Calculated properties

## pre-reactive complex for gas-phase ligand exchange between PtF6 and SiH3N(CH3)2 to give Pt(N(CH3)2)F5 and SiH3F, on the triplet surface
ωB97X-D3(BJ) results
distance between the Si and F atoms that become bonded in the reaction: 2.25 Å
MBO of the Si–F bond that forms in the reaction: 0.23

## saddle point for the gas-phase PtF6 + SiH2Cl2 → PtClF5 + SiH2ClF ligand-exchange reaction, triplet pathway, step 2 of 2
ωB97X-D3(BJ) results
distance between the Si and F atoms that become bonded in the reaction: 1.64 Å
MBO of the Si–F bond that forms in the reaction: 0.91

## SiF3 + GeH3F abstraction channel of the gas-phase SiF4 + GeH3 reaction
ωB97X-D3(BJ) results
first reactant's reacting Si–F bond length: 1.57 Å
MBO of the reacting Si–F bond in reactant 1: 1.20
net charge on the Si atom in reactant 1 by Hirshfeld partitioning: 0.69 e

## gas-phase proton-transfer reaction SiClF(CH3)2 + HF → SiClF2CH3 + CH4
ωB97X-D3(BJ) results
r_Si–F (new bond in product 1): 1.59 Å
Si–F Mayer bond order in the first product (new bond): 1.15
Si Hirshfeld charge (first product): 0.51 e
r_H–C (new bond in product 2): 1.10 Å
Mayer bond order of the new H-C bond in the second product: 1.00